Computed values

With PET-OMat-S (machine-learned potential), we obtain for monoclinic ordered Cd0.75Zn0.25Se0.5Te0.5 (space group Cm) a frequency of the lowest Γ-point optical mode (negative values denote imaginary frequencies) of 30.65 cm^-1.
With PBE, we obtain for the (111) surface of Co3Cu (space group Pm-3m) (4.1 Å film) a magnetization M of 1.33 μB/atom.
Calculations on orthorhombic Mg6SiSn2 (space group Immm) with HSE06 (remark: doubtful: the step to a band edge, which was taken from another method's bands, may not hold here) yield a computed E_g^dir of 0.533 eV.
With PBE, we obtain for monoclinic InPbAl4 (space group P2/m) a ρ of 5.472 g/cm^3, a mean nearest-neighbor separation of 2.915 Å, a mean nearest-neighbour (NN) distance of indium for a coordination number of 12 of 3.179 Å and a mean nearest-neighbour (NN) distance of lead for a coordination number of 12 of 3.226 Å.
Calculations on the (010) surface plane of monoclinic SiO2 (space group Cc) (d_slab = 13.1 Å) with LDA yield a computed band gap of 1.46 eV. In the lab, bulk SiO2 (phase not stated) shows a band gap of 9.0 eV (indirect).
With optB88-vdW, we obtain for the (010) surface plane of orthorhombic ordered Hf0.5Ti0.5Si2 (space group Amm2) (d_slab = 5.4 Å) an electronic DOS in a window of about ±0.2 eV centered on the Fermi energy of 0.781 states/eV per atom.
With r2SCAN, we obtain for monoclinic ordered Ta0.375Nb0.625N (space group Pm) an electronic DOS in a window of about ±0.4 eV centered on the Fermi energy of 0.166 states/eV per atom.
Calculations on monoclinic ordered Hf0.5Ti0.5GaAs (space group C2) with MACE-MPA-0 (machine-learned potential) yield a bulk modulus K of 101 GPa.